DFT results

We ran one-shot HSE06 on r²SCAN+rVV10 orbitals and geometries on an m-ZrO<sub>2</sub> (001) slab in vacuum (P21/c, 2 cation layers) (2 H<sub>2</sub>O adsorbed on each surface per 27 Å² cell) (remark: not checked against measurements; sensitive to the arrangement of H) and found that its change in ionisation energy from the bare film (from the bulk band edge, mean of both faces) is -0.84 eV.